compound; space group; method; N(EF) [per eV per atom]
Ti-Ga-Al compound Ti₂Ga₂Al; Cmc2₁, #36; r2SCAN meta-GGA; 0.55
platinum telluride PtTe; R3̄m, #166; r²SCAN+rVV10; 0.44
Hf2NbN3; C2/m; r2SCAN meta-GGA; 0.33
platinum antimonide Pt₅Sb₂; C2/c, #15; r2SCAN meta-GGA; 0.46
Ba-In-Al compound BaInAl; Pnma, #62; r2SCAN meta-GGA; 0.14
Ca-In-Sn compound Ca₂InSn₅; Pbam, #55; r2SCAN meta-GGA; 0.45
YbOsF6; Fm-3m; r2SCAN meta-GGA; 0.76
Sr-Mg-Ir-Ga compound SrMg₂IrGa; P4/mmm, #123; r2SCAN meta-GGA; 0.31
Ca-Mg-Ga compound Ca₁₆Mg₁₂Ga; Cm, #8; r2SCAN meta-GGA; 0.78
Cu-In-Ga compound CuInGa₂; Cmcm, #63; r2SCAN meta-GGA; 0.37
Rh-W-In compound Rh₂WIn; P4/mmm, #123; r2SCAN meta-GGA; 0.48
scandium vanadium aluminum carbide Sc₄V₂Al₃C₃; C2/c, #15; r2SCAN meta-GGA; 0.49
ordered LiMg₀.₅Hg₁.₅; P4/mmm, #123; r2SCAN meta-GGA; 0.27
Ti-Pd-Cu-Au compound TiPdCuAu; I4̄m2, #119; r2SCAN meta-GGA; 0.50
La-Ni-Pd-Ga compound La₂NiPd₃Ga₂; P3m1, #156; r2SCAN meta-GGA; 0.54
Zr-Tc-Zn compound Zr₄TcZn₃; P4/mmm, #123; r2SCAN meta-GGA; 0.45